Computed values

With GGA-PBEsol, we obtain for Al3CuRhPt (I4/mmm) (remark: doubtful: the cell and its end members may not have kept one structure) an E_mix (ref. Rh2CuAl3 and Pt2CuAl3, both P4/mmm) of 9.242 meV/atom.
Calculations on RuPSe (P21/c) with PET-OMat-S (machine-learned potential) yield a lattice thermal conductivity (κxx + κyy + κzz)/3 at 300 K of 24.12 W m-1 K-1 and an average κL at 300 K (isotopically pure) of 25.99 W m-1 K-1.
Calculations on PtSrTeO6 (P312) with vdW-DF3-opt1 yield a cell volume per atom of 14 Å^3/atom.
With r2SCAN+D3(BJ)-ATM, we obtain for Sn2Na2O5 (C2/m) a ⟨ε∞⟩ of 3.154 and a polarization-averaged long-wavelength refractive index of 1.776.
With TPSS, we obtain for Al3AgTi2 (Cmmm) (remark: doubtful: it includes the strain energy of another functional's geometry) a formation energy from the elements of -0.3 eV/atom.
Calculations on ordered Hf1.5Zr0.5Sn (P-4m2) (-1.5% biaxial strain in the (001) plane) with SCAN+rVV10 yield a mean density of states in a window of roughly ±0.2 eV centred on EF of 0.603 states/eV per atom, an energy relative to the unstrained structure of 4.645 meV/atom and an average in-plane stress (σxx + σyy)/2 (tensile > 0) of -2.462 GPa.
With HSE, we obtain for K2B2ZrO6 (R-3m) a formation energy from the elements of -2.8 eV/atom.
With GGA-PBEsol, we obtain for TeSe3O (P1) (-2% biaxial strain in the (010) plane) a calculated direct band gap of 1.211 eV.